We ran r²SCAN on LiBe$_{4}$P$_{3}$ in R$\bar{3}$m, rhombohedral and found that its energy of the cheapest swap of two unlike atoms is 0.39 eV. We ran r²SCAN on Ir2MnGa in Fm-3m and found that its energy of the cheapest swap of two unlike atoms is 0.23 eV. We ran r²SCAN on CdSc2Se4 in Fd-3m and found that its energy of the cheapest swap of two unlike atoms is 1.28 eV. When Ag$_{2}$CuAsSe$_{4}$ in I$\bar{4}$, tetragonal is calculated with r²SCAN+rVV10, the energy of the cheapest swap of two unlike atoms is 0.11 eV.